TiAg$_2$Fr$_2$Te$_4$ in C222 by r2SCAN => highest Γ-point phonon frequency of the simulation cell 275.4 cm-1